Computed values

tungsten at the coincidence-lattice interface between the (110) face of Mo and the (001) face of TiN, 0.84 nm² of interface per solute atom, surface cell ratio 12:10, relative rotation 26.2°, residual TiN strain -1.9% / -4.1%
functional: DFT-r2SCAN
remark: not checked against measurements; an idealized interface, with no sites tried inside the TiN; the fracture surfaces are metastable
free-surface segregation energy from a substitutional site in bulk Mo (negative if bound) (solute on the Mo fracture surface): 0.01 eV

Al at the Σ13 (510)[001] symmetric tilt grain boundary in bcc Mo, one solute atom per 0.76 nm²
functional: DFT-r2SCAN
remark: not checked against measurements
free-surface segregation energy from a substitutional site in bulk Mo (negative if bound) (solute left where the cleavage finds it): -1.22 eV

Re segregated to the coincidence interface between Mo(110) and Si-terminated 3C-SiC(111), 0.84 nm² of interface per solute atom, surface cell ratio 6:5, relative rotation 19.5°, residual SiC strain 2.3% / 0.2%
functional: DFT-r2SCAN
remark: not checked against measurements; an idealized interface, with no sites tried inside the SiC
free-surface segregation energy from a substitutional site in bulk Mo (negative if bound) (solute on the Mo fracture surface): -0.15 eV

W at the coincidence interface of Mo(110) with Ti(0001), one solute atom per 1.05 nm², matched at 15:14 surface cells, rotated by 0.4°, Ti strained by 1.4% and -0.6%
functional: DFT-r2SCAN
remark: not checked against measurements; an idealized interface, with no sites tried inside the Ti; the partner has distorted; a lower, rearranged form isn't counted; the host has moments that may be an artifact
free-surface segregation energy from a substitutional site in bulk Mo (negative if bound) (solute on the Mo fracture surface): 0.01 eV

Mn at the Mo/TaN coincidence phase boundary, (110) plane of Mo against the Ta-terminated (0001) plane of WC-type TaN, 1.05 nm² of interface per solute atom, surface cell ratio 15:14, relative rotation 0.4°, residual TaN strain 1.4% / -0.7%
functional: DFT-r2SCAN
remark: not checked against measurements; an idealized interface, with no sites tried inside the TaN; the host has moments that may be an artifact
free-surface segregation energy from a substitutional site in bulk Mo (negative if bound) (solute on the Mo fracture surface): -0.65 eV

interfacial Ni in the Mo(110)/Si3N4(0001) coincidence interface (beta polymorph of Si3N4), 1.05 nm² of interface per solute atom, surface cell ratio 15:2, relative rotation 19.5°, residual Si3N4 strain 3.6% / 1.5%
functional: DFT-r2SCAN
remark: not checked against measurements; an idealized interface, with no sites tried inside the Si3N4; the fracture surfaces are metastable; includes a transfer of charge that parted faces wouldn't have
free-surface segregation energy from a substitutional site in bulk Mo (negative if bound) (solute on the Si3N4 fracture surface): -1.59 eV

Si at the coincidence interface of Mo(110) with O-terminated α-quartz SiO2(0001), one solute atom per 1.19 nm², matched at 17:6 surface cells, rotated by 4.7°, SiO2 strained by -0.9% and -4.3%
functional: DFT-r2SCAN
remark: not checked against measurements; an idealized interface, with no sites tried inside the SiO2; the partner has distorted; the conductor would break within itself first; the fracture surfaces are metastable; the bare oxygen-rich face may have a lower form
free-surface segregation energy from a substitutional site in bulk Mo (negative if bound) (solute on the Mo fracture surface): -1.40 eV

Al-decorated Mo(110)–bcc Ta(110) coincidence interface, 1 solute per 0.63 nm², 9:8 surface unit cell match, twist angle 19.5°, Ta strain 1.1% and 1.1%
functional: DFT-r2SCAN
remark: not checked against measurements; an idealized interface, with no sites tried inside the Ta; an atom of the conductor has entered the other material
free-surface segregation energy from a substitutional site in bulk Mo (negative if bound) (solute on the Mo fracture surface): -0.87 eV